Calculated properties

## Al1 Ga1 In2 P3 Sb1 (Pm, No. 6), +1.6% biaxial strain in the (001) plane, other dimensions held
PBEsol results
energy relative to the unstrained cell: 6.071 meV/atom
mean in-plane stress, positive in tension: 2.421 GPa

## O9 Pb2 Sn1 Zr3 (P4/mmm, No. 123)
LDA results
remark: doubtful: it includes the strain energy of another functional's geometry
formation energy: -2.81 eV/atom

## Hf1 O4 Pb1 (Cmmm, No. 65), on the lattice of HfSnO4
HSE06 results
mean distance to the nearest neighbour: 2.047 Å
mean distance from the Pb site to its 6 nearest neighbours: 2.104 Å

## Pt7Al (Fm-3m)
PET-OMAD-S (machine-learned potential) results
volume: 14.8 Å³/atom